Calculated properties

crystal; method; remark; result
CH3OH* + I* → CH3O* + HI* step on the (321) surface of Mo; harmonic transition-state theory on rev-vdW-DF2; this method missed its lab check on barriers; "log10 of the site-normalized forward rate constant in s⁻¹ at unit coverages, 200 °C 4.5; log10 of the site-normalized forward rate constant in s⁻¹ at unit coverages, 300 °C 5.9; log10 of the site-normalized forward rate constant in s⁻¹ at unit coverages, 400 °C 6.8; log10 of the reverse rate constant in s⁻¹ at 300 °C, per site at unit coverages 11.1"
the reaction CHNH2* → CNH2* + H* on Ru(10-15); harmonic transition-state theory on r2SCAN+rVV10//rev-vdW-DF2; the same calculation in rev-vdW-DF2 missed its lab check on barriers; "log10(k1/s⁻¹), forward step, T = 200 °C 12.1; log10(k1/s⁻¹), forward step, T = 300 °C 12.3; log10(k1/s⁻¹), forward step, T = 400 °C 12.4; log10 of the reverse rate constant in s⁻¹ at 300 °C, per site at unit coverages 5.3"
CH3CH2C* → CH3CHC* + H* on Co/Si-terminated CoSi(100); harmonic transition-state theory on optB88-vdW//rev-vdW-DF2; the same calculation in rev-vdW-DF2 missed its lab check on barriers; "log10(k1/s⁻¹), forward step, T = 200 °C 5.9; log10(k1/s⁻¹), forward step, T = 300 °C 7.2; log10(k1/s⁻¹), forward step, T = 400 °C 8.1; log10 of the reverse rate constant in s⁻¹ at 300 °C, per site at unit coverages 9.2"
elementary step CH2C(CH2)NH2* + * → CH2C(CH2)NH* + H* on Cu(111); harmonic transition-state theory on r2SCAN+rVV10//rev-vdW-DF2; the same calculation in rev-vdW-DF2 missed its lab check on barriers; "log10(k1/s⁻¹), forward step, T = 200 °C -0.3; log10(k1/s⁻¹), forward step, T = 300 °C 2.1; log10(k1/s⁻¹), forward step, T = 400 °C 3.8; log10 of the reverse rate constant in s⁻¹ at 300 °C, per site at unit coverages 4.9"